Computed values

We ran PBEsol ΔSCF on r²SCAN+rVV10 geometries on a surface Zr atom (bonded to 5 O, and to Cl of the adsorbate; 1.0 Å below the adsorbate-free surface's top heavy atom; one of 2 alike) beside the adsorbed product of the step SiCl3* → SiCl2* + Cl* (earlier: Si2Cl6 dissociates at its bond to SiCl3; SiCl3 = trichlorosilyl) on clean monoclinic ZrO₂(1̄11) surface (0.75 nm⁻² coverage) (remark: its lab check passed, but had no case like this; the product may have lower forms; less sure for a transition metal in a compound) and found that its ΔBE(Zr 3d5/2) vs. the substrate peak is 0.22 eV.